Computed values

DD-PBE0 on HSE06 geometries gives a lithium substitutional on aluminum in AlN (charge 0, spin 1, about Cs symmetry, nucleus: N with 3 Al at 1.89 to 1.91 Å and 1 Li at 2.20 Å, with the most spin, mean of 2 alike) a ¹⁴N Fermi contact hyperfine constant of 9.92 MHz, a ¹⁴N anisotropic hyperfine constant b (A∥ = a + 2b) of 17.0 MHz, an e²Qq/h (¹⁴N) of 5.42 MHz and a Voronoi spin population of the atom of 0.732 electrons. DD-PBE0 on HSE06 geometries gives Si on B's site next to a vacancy of B in h-BN (P63/mmc) (at the measured lattice, charge -3, spin 1/2, about C1 symmetry, nucleus: N with 2 B at 1.43 Å and 1 Si at 1.80 Å, 1.8 Å from the atom with the most spin) a ¹⁴N Fermi contact hyperfine constant of 21.8 MHz, a ¹⁴N anisotropic hyperfine constant b (A∥ = a + 2b) of 2.46 MHz, an e²Qq/h (¹⁴N) of -0.68 MHz and a Voronoi spin population of the atom of 0.050 electrons.